| Crystal | Space group | Theory | Remark | Result |
|---|---|---|---|---|
| tetragonal F3 K2 Na1 | I4/mmm | TM | doubtful | directionally averaged hole effective mass (harmonic mean) 3.720 m₀ |
| rhombohedral As2 Hg2 Sr1 | R$\bar{3}$m | PBEsol | - | crystal density 7.778 g/cm3; mean nearest-neighbor separation 2.742 Å; cell length a 4.452 Å; unit-cell parameter c 23.83 Å; average Hg-site bond length (3 nearest neighbors) 2.625 Å |